Calculated properties

Crystal & Symmetry & Case & Functional & Result \\
\hline
Ba4PtAg & C2/c & - & r²SCAN+rVV10 & atomic volume 46.6 Å³ per atom \\
triclinic C₁₉H₁₂ClN₅O₂S & P-1, no. 2 & - & r²SCAN+rVV10 & mean net atomic charge of C from Bader analysis 0.34 e; mean net atomic charge of H from Bader analysis 0.09 e; mean net atomic charge of O from Bader analysis -1.12 e; mean net atomic charge of N from Bader analysis -1.10 e; mean net atomic charge of S from Bader analysis 0.33 e; mean net atomic charge of Cl from Bader analysis -0.24 e \\
tetragonal LaPt₃Si & I4mm, no. 107 & - & r²SCAN & absorption cross section per unit volume of a small sphere in water from 400 to 700 nm 15 μm²/μm³; absorption cross section per unit volume of a small sphere in water from 700 to 1350 nm 5.4 μm²/μm³ \\
rhombohedral Na₄PaNp₃N₈ & R-3m, no. 166 & - & r²SCAN & size of the spin moment per neptunium atom with spin-orbit interaction included 1.82 Bohr magnetons; size of the spin moment per nitrogen atom with spin-orbit interaction included 0.12 Bohr magnetons; total spin magnetization with SOC 5.61 μB per formula unit \\
monoclinic Ti₂Nb₄C₃S₃ & C2/c, no. 15 & - & r²SCAN & S 3p PDOS per atom integrated over occupied states 4.6; occupied S 3p band center relative to the Fermi level -5.51 eV \\
CaSn2 & Cmmm & 119Sn Mössbauer spectrum & r²SCAN & average Mössbauer isomer shift (IS) referenced to CaSnO₃ or SnO₂ 2.48 mm/s \\
tetragonal SrMnIrGe₂ & I-4m2, no. 119 & - & r²SCAN & atomic volume 19.2 Å³ per atom \\
monoclinic Zr₂PdGa₃ & Cm, no. 8 & - & r²SCAN & mean imaginary part of the interband dielectric function from 800 to 2500 nm 33 \\
monoclinic CaVMoO₆ & Cc, no. 9 & - & r²SCAN+U & atomic volume 12.5 Å³ per atom \\
tetragonal Nb₄FeP & P4/mcc, no. 124 & - & r²SCAN & real relative permittivity (n² − k²) at 633 nm 4.4; ε2 at 633 nm 31 \\
AgHg2GaSe4 & I-42m & - & r²SCAN+rVV10 & density of states at the Fermi level 0.002 per eV per atom \\
monoclinic NaLi₄AuO₄ & C2/m, no. 12 & - & r²SCAN shifted to the HSE06 gap & static refractive index n(0) 1.91; high-frequency dielectric constant ε∞ 3.64; index of refraction n for 589 nm light 1.97; birefringence Δn at long wavelengths 0.345; birefringence at 589 nm 0.399; Vd 20 \\
tetragonal GdCuSb₂ & P4/nmm, no. 129 & - & r²SCAN & mean net atomic charge of Gd from Bader analysis 1.55 e; mean net atomic charge of Cu from Bader analysis -0.10 e; mean net atomic charge of Sb from Bader analysis -0.73 e \\
tetragonal Sc₂NbCo₅B₂ & P4/mbm, no. 127 & - & r²SCAN & relative change in magnetic moment per unit volumetric strain, (dM/M)/(dV/V) 2.27; modulus of hydrostatic compression 196 GPa \\
cubic TiPdPtGa & F-43m, no. 216 & - & r²SCAN & mean atoms-in-molecules (AIM) basin volume for Ti 9.4 Å3; mean atoms-in-molecules (AIM) basin volume for Pd 17.3 Å3; mean atoms-in-molecules (AIM) basin volume for Pt 21.1 Å3; mean atoms-in-molecules (AIM) basin volume for Ga 12.4 Å3 \\
monoclinic Na₅TaO₅ & C2/c, no. 15 & - & r²SCAN shifted to the HSE06 gap & direct optical absorption onset E_onset at 1 μm⁻¹ 4.30 eV; computed energy difference ΔE (absorption onset minus band gap) 0.18 eV; direct optical absorption onset E_onset at 10 μm⁻¹ 5.73 eV; α at 589 nm (direct transitions only) 0.00 per μm; theoretical maximum power conversion efficiency of a 0.5 μm thick solar cell from direct absorption 0.0 % \\